DFT results

TlCdZrF7 (Cmcm), neutral Tl-on-Zr antisite, 40-atom cell | r2SCAN meta-GGA | avg. 1NN radial relaxation around the defect (+ outward, − inward): 0.142 Å | max. displacement of host atoms: 0.382 Å
BaRhPt2Ga4 (R-3m), (10-10) surface, 4.9 Å film | HSE06 hybrid DFT | calculated bandgap: 0.0 eV
UPS (P4/nmm), neutral P vacancy, 24-atom cell | DFT-LDA | electronic DOS in a window of about ±0.4 eV centered on the Fermi energy: 1.797 states/eV per atom | spin polarisation near the Fermi level: 54.59 % | maximum local spin moment: 1.643 μB
Mo3Ru5 (P-6m2), (11-20) surface, 6.8 Å film | DFT (PBEsol) | electronic DOS in a window of about ±0.2 eV centered on the Fermi energy: 1.200 states/eV per atom
LaNiCu$_{2}$ (No. 160), neutral missing Cu atom (v$_\text{Cu}$) (10-fold site), periodic cell with 32 atoms | vdW-DF-C09 | electronic DOS in a window of about ±0.4 eV centered on the Fermi energy: 0.619 states/eV per atom
Sc$_{3}$Se$_{2}$S(001) surface (No. 71), 5.7-Å-thick slab | DFT-LDA | electronic DOS in a window of about ±0.2 eV centered on the Fermi energy: 0.609 states/eV per atom
Ga$_{2}$SiS(110) surface (No. 122), 11.7-Å-thick slab | BEEF-vdW | CBM depth below vacuum: 4.3 eV
FeAl$_{6}$ (No. 63), Sc on the Al site (Sc$_\text{Al}$) (site 2 of 3), 1 out of 24 | r2SCAN+SOC | energy of substitution: -0.5 eV
VMo$_{2}$CrN$_{4}$ (No. 156), Ti on the vanadium site (Ti$_\text{V}$), 1 out of 4 | r2SCAN meta-GGA (remark: doubtful: it includes the strain energy of another functional's geometry) | energy of substitution: -1.1 eV
WGe2 (Pnma), (001) surface, 17.1 Å film | r2SCAN meta-GGA | specific surface energy: 2.6 J/m²
Rb$_{3}$AuI$_{2}$ (No. 139) | HSE06 hybrid DFT | calculated E$_{g}$ (direct): 3.513 eV
La$_{8}$P$_{3}$NTe$_{4}$ (No. 166), neutral interstitial La (La$_\text{i}$), 32-atom supercell, referenced to the pure elements | PET-OMAD-S (machine-learned potential) | E$_{form}$: 1.7 eV
Ca2IrNi4Sb3 (C222), As substituting for Sb (4-fold site), 1 in 9 | GAM (remark: doubtful: the cells may differ in a second way, such as a distortion that only some of them made, so their differences needn't come from the stated change) | energy of substitution: 0.3 eV
ordered Ga$_{0.625}$Al$_{0.375}$P$_{0.625}$As$_{0.375}$ (No. 1) | HSE06 hybrid DFT | calculated widest band gap in the vicinity of the Fermi level: 1.172 eV | calculated ε(lowest unoccupied) − ε(highest occupied): 1.172 eV
ordered ScIn$_{0.5}$Ga$_{0.5}$O$_{3}$ (No. 146), neutral missing In atom (v$_\text{In}$), periodic cell with 40 atoms | DFT (PBEsol) | net magnetic moment of the simulation cell (spin only): 2.998 μB | maximum local spin moment: 0.414 μB
Ga2AlBP4 (P3m1), S substituting for P (next to 1 Al and 3 Ga), 1 in 16 | DFT-LDA (remark: doubtful: it includes the strain energy of another functional's geometry) | energy of substitution: 0.0 eV
Y$_{2}$PdSe(11-20) surface (No. 166), 3.9-Å-thick slab | DFT (PBEsol) | work function Φ: 3.5 eV
WMo$_{6}$(001) surface (No. 139), 11.0-Å-thick slab | HISS | work function Φ: 3.6 eV
Y$_{3}$Sc$_{7}$ (No. 12) | DFT (PBEsol) | electronic DOS in a window of about ±0.2 eV centered on the Fermi energy: 1.767 states/eV per atom
TiAuAl (P63/mmc), (11-20) surface, 4.4 Å film | PET-OMAD-S (machine-learned potential) | specific surface energy: 1.6 J/m²
ZrTaIr$_{2}$Si$_{2}$ (No. 11) | MS0 | electronic DOS in a window of about ±0.4 eV centered on the Fermi energy: 0.456 states/eV per atom
Bi4Sb2Se3Te6 (P3m1), neutral Sb-on-Bi antisite (site 2 of 4), 45-atom cell | HSE06+D3(BJ) | calculated widest band gap in the vicinity of the Fermi level: 0.636 eV | calculated ε(lowest unoccupied) − ε(highest occupied): 0.636 eV
VIr3 (Pm-3m), Cu substituting for V, 1 in 8 | r2SCAN meta-GGA | lattice parameter along the a axis: 3.808 Å | mean distance between the dopant and its 12 nearest neighbours: 2.718 Å | change in cell volume per atom: -0.111 %
ordered Ba$_{0.5}$Sr$_{0.5}$Ga$_{2}$Te$_{4}$ (No. 21) | AM05 | calculated bandgap: 0.6 eV
TiWNi$_{2}$Si$_{2}$ (No. 11) | r2SCAN meta-GGA | electronic DOS in a window of about ±0.4 eV centered on the Fermi energy: 0.589 states/eV per atom
NaMnBi (No. 129), neutral interstitial Mn (Mn$_\text{i}$), periodic cell with 24 atoms | HSE06 hybrid DFT (remark: doubtful: the moment doesn't fit the electron count, so bands are partly filled on this k-mesh) | calculated ε(lowest unoccupied) − ε(highest occupied): 0.000 eV | net magnetic moment of the simulation cell (spin only): 3.752 μB | maximum local spin moment: 4.291 μB
Cd$_{3}$Y$_{3}$PtCu$_{2}$ (No. 189) | DFT (PBEsol) | mean atomic volume: 21 A^3/atom
V$_{4}$Ru$_{4}$Ir$_{5}$(101) surface (No. 87), 10.5-Å-thick slab | rev-vdW-DF2 (remark: doubtful: it includes the strain energy of another functional's geometry) | specific surface energy: 3.4 J/m²
Ru2Rh (P-3m1), neutral C interstitial, 54-atom cell, Rh-rich | SevenNet-0 (machine-learned potential) | E$_{form}$: 0.5 eV
MnAl$_{6}$ (No. 63), Cu on the Mn site (Cu$_\text{Mn}$), 1 out of 4 | HSE06 hybrid DFT | electronic DOS in a window of about ±0.4 eV centered on the Fermi energy: 0.258 states/eV per atom
ordered In$_{0.5}$Ga$_{0.5}$P$_{0.375}$As$_{0.625}$ (No. 156), Be on the Ga site (Be$_\text{Ga}$) (site 3 of 4), 1 out of 12 | SCAN+rVV10 (remark: doubtful: it includes the strain energy of another functional's geometry) | energy of substitution: 0.5 eV
BiFeO$_{3}$ (No. 148) | r2SCAN meta-GGA | maximum local spin moment: 4.068 μB [observed: BiFeO3 (perovskite, R3c): ordered moment 3.7 μB (for Fe, neutron diffraction)]